Computed values

| formula | symmetry | functional | surface energy [J/m2] |
|---|---|---|---|
| (112)-oriented HfMnAs surface | Pnma | r2SCAN meta-GGA | 1.50 |